Simulation summary

compound; case; theory; remark; result
aluminum and tungsten co-doped HfO2, antipolar orthorhombic phase (Pbca), at 12.5% and 6.25% of cation sites, respectively; fully relaxed Hf26Al4W2O64 supercell, one special quasi-random structure; r2SCAN+rVV10; not checked against measurements; "smallest pseudocubic lattice constant 4.943 angstrom; intermediate pseudo-cubic cell parameter 5.004 angstrom; longest pseudocubic axis 5.171 angstrom"
baddeleyite (zirconia); Sc_{Zr}-H_{i} associate, charge -1, spin 1/2, about C1 symmetry, nucleus: Zr with 7 O at 2.04 to 2.29 Å, 3.39 Å from the atom with the most spin; HSE06; "hardly checked against measurements for such a metal; this charge is never the stable one; much of the isotropic part may be the PAW potential's error; the isotropic part is numerically unsure by about 3 MHz; the orbital term is left out, and may be large; the isotropic part lacks core polarization"; "A(⁹¹Zr) principal value (smallest in magnitude) 7.65 MHz; A(⁹¹Zr) principal value (middle in magnitude) 11.3 MHz; zirconium-91 principal hyperfine coupling (largest in magnitude) 13.2 MHz"